Formula & Symmetry & Theory & Result \\
\hline
Cs2RbSb2Br9 & P-3m1 & r²SCAN+rVV10 & absolute value of the nuclear quadrupole coupling constant of rubidium 0.498 MHz; highest-frequency Rb NQR line 0.249 MHz; EFG tensor eigenvalue Vzz for Sb -3.70 ×10²¹ V/m²; asymmetry parameter η of the Sb EFG tensor 0.00; absolute value of the nuclear quadrupole coupling constant of antimony 48.6 MHz; highest-frequency Sb NQR line 14.6 MHz \\
SrNiPN & No. 129 & r2SCAN meta-GGA & absolute value of the nuclear quadrupole coupling constant of nitrogen 1.09 MHz; highest-frequency N NQR line 0.816 MHz \\
C8H12N2O2 & No. 14 & r²SCAN+rVV10 & absolute value of the nuclear quadrupole coupling constant of nitrogen 1.79 MHz; highest-frequency N NQR line 1.60 MHz \\
BaAg2ZnGa & No. 44 & r2SCAN meta-GGA & absolute value of the nuclear quadrupole coupling constant of zinc 6.52 MHz; highest-frequency Zn NQR line 1.90 MHz; EFG tensor eigenvalue Vzz for Ga 3.26 ×10²¹ V/m²; asymmetry parameter η of the Ga EFG tensor 0.98; absolute value of the nuclear quadrupole coupling constant of gallium 13.5 MHz; highest-frequency Ga NQR line 7.74 MHz \\
KMnRhCl6 & No. 149 & r²SCAN+U+rVV10 & absolute value of the nuclear quadrupole coupling constant of manganese 9.22 MHz; highest-frequency Mn NQR line 2.77 MHz; EFG tensor eigenvalue Vzz for Rh 0.68 ×10²¹ V/m²; asymmetry parameter η of the Rh EFG tensor 0.00; EFG tensor eigenvalue Vzz for Cl 17.0 ×10²¹ V/m²; asymmetry parameter η of the Cl EFG tensor 0.58 \\
Rb2Cu3ZnF12 & R-3m & r2SCAN meta-GGA & absolute value of the nuclear quadrupole coupling constant of copper 48.3 MHz; highest-frequency Cu NQR line 24.2 MHz; EFG tensor eigenvalue Vzz for Zn 1.28 ×10²¹ V/m²; asymmetry parameter η of the Zn EFG tensor 0.26; absolute value of the nuclear quadrupole coupling constant of zinc 3.77 MHz; highest-frequency Zn NQR line 1.12 MHz \\
SrCa2FeH8 & No. 164 & r2SCAN meta-GGA & absolute value of the nuclear quadrupole coupling constant of calcium 0.118 MHz; highest-frequency Ca NQR line 0.025 MHz; EFG tensor eigenvalue Vzz for Fe 1.97 ×10²¹ V/m²; asymmetry parameter η of the Fe EFG tensor 0.00 \\
Cs2NbI4F2 & No. 139 & r²SCAN+rVV10 & absolute value of the nuclear quadrupole coupling constant of niobium 95.2 MHz; highest-frequency Nb NQR line 15.9 MHz; EFG tensor eigenvalue Vzz for I 28.9 ×10²¹ V/m²; asymmetry parameter η of the I EFG tensor 0.16; absolute value of the nuclear quadrupole coupling constant of iodine 480 MHz; highest-frequency I NQR line 143 MHz \\
CsSr(N3)3 & No. 15 & r2SCAN meta-GGA & absolute value of the nuclear quadrupole coupling constant of strontium 15.3 MHz; highest-frequency Sr NQR line 2.43 MHz \\
KNaAs2O6 & No. 15 & r2SCAN meta-GGA & absolute value of the nuclear quadrupole coupling constant of sodium 4.64 MHz; highest-frequency Na NQR line 2.33 MHz; EFG tensor eigenvalue Vzz for As -19.7 ×10²¹ V/m²; asymmetry parameter η of the As EFG tensor 0.53; absolute value of the nuclear quadrupole coupling constant of arsenic 148 MHz; highest-frequency As NQR line 77.4 MHz \\
ZrPtSb & Pnma & r2SCAN meta-GGA & absolute value of the nuclear quadrupole coupling constant of antimony 152 MHz; highest-frequency Sb NQR line 44.9 MHz \\
CsNa2BO3 & No. 59 & r2SCAN meta-GGA & absolute value of the nuclear quadrupole coupling constant of sodium 1.81 MHz; highest-frequency Na NQR line 0.985 MHz; EFG tensor eigenvalue Vzz for B 2.66 ×10²¹ V/m²; asymmetry parameter η of the B EFG tensor 0.08; absolute value of the nuclear quadrupole coupling constant of boron 2.61 MHz; highest-frequency B NQR line 1.31 MHz \\
Au2GaBi & No. 59 & r2SCAN meta-GGA & absolute value of the nuclear quadrupole coupling constant of bismuth 134 MHz; highest-frequency Bi NQR line 22.4 MHz \\
Rb2GdGaSi4O12 & No. 15 & r2SCAN meta-GGA & absolute value of the nuclear quadrupole coupling constant of gallium 11.4 MHz; highest-frequency Ga NQR line 5.93 MHz \\
Hf2Co2Pt2ZnAl & No. 115 & r2SCAN meta-GGA & absolute value of the nuclear quadrupole coupling constant of zinc 0.288 MHz; highest-frequency Zn NQR line 0.082 MHz; EFG tensor eigenvalue Vzz for Al -0.02 ×10²¹ V/m² \\
CuCoPdS4 & No. 74 & r2SCAN meta-GGA & absolute value of the nuclear quadrupole coupling constant of cobalt 30.1 MHz; highest-frequency Co NQR line 6.42 MHz \\
SrBe2Si2O7 & No. 31 & r2SCAN meta-GGA & absolute value of the nuclear quadrupole coupling constant of beryllium 0.277 MHz; highest-frequency Be NQR line 0.142 MHz; EFG tensor eigenvalue Vzz for Si 2.37 ×10²¹ V/m²; asymmetry parameter η of the Si EFG tensor 0.64 \\
Cs2AuICl6 & No. 139 & r²SCAN+rVV10 & absolute value of the nuclear quadrupole coupling constant of iodine 2523 MHz; highest-frequency I NQR line 757 MHz \\
C26H28CoN2O10 & No. 2 & r²SCAN+rVV10 & absolute value of the nuclear quadrupole coupling constant of cobalt 291 MHz; highest-frequency Co NQR line 62.2 MHz \\
C12H9BrN4O & P-1 & r²SCAN+rVV10 & absolute value of the nuclear quadrupole coupling constant of bromine 548 MHz; highest-frequency Br NQR line 274 MHz \\
Hf3Zr3NiSn2 & No. 189 & r2SCAN meta-GGA & absolute value of the nuclear quadrupole coupling constant of zirconium 26.1 MHz; highest-frequency Zr NQR line 7.47 MHz; EFG tensor eigenvalue Vzz for Ni 8.20 ×10²¹ V/m²; asymmetry parameter η of the Ni EFG tensor 0.00; absolute value of the nuclear quadrupole coupling constant of nickel 32.1 MHz; highest-frequency Ni NQR line 16.1 MHz \\
Co2B & No. 140 & r2SCAN meta-GGA & absolute value of the nuclear quadrupole coupling constant of boron 0.695 MHz; highest-frequency B NQR line 0.347 MHz \\
La2Co2Sn & No. 15 & r2SCAN meta-GGA & absolute value of the nuclear quadrupole coupling constant of cobalt 14.5 MHz; highest-frequency Co NQR line 2.94 MHz; EFG tensor eigenvalue Vzz for Sn 2.23 ×10²¹ V/m²; asymmetry parameter η of the Sn EFG tensor 0.49 \\
C16H14INS & No. 2 & r²SCAN+rVV10 & absolute value of the nuclear quadrupole coupling constant of sulfur 26.7 MHz; highest-frequency S NQR line 13.9 MHz; EFG tensor eigenvalue Vzz for I 2.93 ×10²¹ V/m²; asymmetry parameter η of the I EFG tensor 0.66; absolute value of the nuclear quadrupole coupling constant of iodine 48.7 MHz; highest-frequency I NQR line 13.6 MHz \\
YRh2GaGe & No. 107 & r2SCAN meta-GGA & absolute value of the nuclear quadrupole coupling constant of gallium 7.53 MHz; highest-frequency Ga NQR line 3.76 MHz; EFG tensor eigenvalue Vzz for Ge 2.84 ×10²¹ V/m²; asymmetry parameter η of the Ge EFG tensor 0.00; absolute value of the nuclear quadrupole coupling constant of germanium 13.4 MHz; highest-frequency Ge NQR line 2.24 MHz \\
KVP4O12 & C2/m & r²SCAN+U & absolute value of the nuclear quadrupole coupling constant of vanadium 10.1 MHz; highest-frequency V NQR line 2.15 MHz \\
BaSbO2Cl & Cmcm & r2SCAN meta-GGA & absolute value of the nuclear quadrupole coupling constant of antimony 396 MHz; highest-frequency Sb NQR line 117 MHz; EFG tensor eigenvalue Vzz for O 6.85 ×10²¹ V/m²; asymmetry parameter η of the O EFG tensor 0.66; absolute value of the nuclear quadrupole coupling constant of oxygen 4.24 MHz; highest-frequency O NQR line 1.19 MHz \\
C13H11ClF3NO2 & P-1 & r²SCAN+rVV10 & absolute value of the nuclear quadrupole coupling constant of chlorine 72.3 MHz; highest-frequency Cl NQR line 36.3 MHz \\
RbSbTeO6 & No. 149 & r2SCAN meta-GGA & absolute value of the nuclear quadrupole coupling constant of antimony 62.1 MHz; highest-frequency Sb NQR line 18.6 MHz; EFG tensor eigenvalue Vzz for Te 3.40 ×10²¹ V/m²; asymmetry parameter η of the Te EFG tensor 0.00; EFG tensor eigenvalue Vzz for O 11.0 ×10²¹ V/m²; asymmetry parameter η of the O EFG tensor 0.85 \\
Ca4ScSn3 & No. 140 & r2SCAN meta-GGA & absolute value of the nuclear quadrupole coupling constant of scandium 3.60 MHz; highest-frequency Sc NQR line 0.771 MHz \\
Ba2MgPd3Sn4 & No. 115 & r2SCAN meta-GGA & absolute value of the nuclear quadrupole coupling constant of magnesium 1.35 MHz; highest-frequency Mg NQR line 0.404 MHz \\
Cs2NiF5 & No. 123 & r²SCAN+U & absolute value of the nuclear quadrupole coupling constant of nickel 34.7 MHz; highest-frequency Ni NQR line 17.3 MHz \\